Computed values

r²SCAN gives Y2Pt8P (No. 38) a zz component of the Y electric-field-gradient tensor in its principal axis system of 4.14 ×10²¹ V/m², an Y quadrupolar asymmetry parameter η_Q of 0.05, a zz component of the P electric-field-gradient tensor in its principal axis system of 4.33 ×10²¹ V/m² and a P quadrupolar asymmetry parameter η_Q of 0.46.
r²SCAN gives BaMgAlSi2 (No. 119) a zz component of the Ba electric-field-gradient tensor in its principal axis system of 6.40 ×10²¹ V/m², a Ba quadrupolar asymmetry parameter η_Q of 0.00, a modulus of the barium nuclear quadrupole coupling e²Qq/h of 36.5 MHz, a highest Ba NQR frequency of 18.3 MHz, a zz component of the Mg electric-field-gradient tensor in its principal axis system of -0.37 ×10²¹ V/m² and a Mg quadrupolar asymmetry parameter η_Q of 0.00.